| compound | case | method | remark | result |
|---|---|---|---|---|
| a 2-atom W cluster on α-cristobalite SiO2(101) with 4.9 F per nm² | lowest form found, unreacted with the surface | PBEsol | the same calculation in r2SCAN+rVV10 missed its lab check; rests on an intact structure that is metastable against reacting with the surface; a cluster changed between flat and heaped in this method; the flat form isn't level | cluster binding energy per atom vs. separated adatoms on the surface (positive = bound) 3.18 eV; adatom detachment energy (one atom, final state an isolated adatom) 6.36 eV; formation energy per atom relative to the bulk metal 5.89 eV; binding energy per atom relative to free atoms (positive = bound) 3.26 eV |
| SiH3(NiPr2) on the bare copper (111) surface | coverage 1.14 per nm², intact | rev-vdW-DF2 | the same calculation in r2SCAN+rVV10 missed its lab check; at best metastable, as a reacted form is lower in r2SCAN+rVV10 | ΔE_ads (negative means binding) -0.80 eV |
| SiClCH3/NiSi(111) with mixed Ni/Si termination | - | optB88-vdW//rev-vdW-DF2 | the same calculation in rev-vdW-DF2 missed its lab check | formation energy ΔEf with respect to gaseous CH4, SiH4, HCl and H2 -1.61 eV |
| am-InGaZnO4 | In atom (neighbours O at 2.05, 2.12, 2.14 and 2.22 Å; nearest metal Zn at 3.01 Å; 1.94 Å from the defect) with the most spin in its sphere at an O vacancy (charge +1; the missing O was bonded to 3 In; nearest metals In at 1.9 Å, In at 2.0 Å, In at 2.2 Å, Zn at 3.1 Å and In at 3.2 Å) | r2SCAN | a learned potential made the glass; it may ionize in a larger cell; this form is never the stable one in HSE06 | s-orbital spin population in the atom's PAW sphere 0.091 electrons; p-orbital spin population in the atom's PAW sphere 0.059 electrons; l = 2 spin population in the atom's PAW augmentation sphere 0.009 electrons |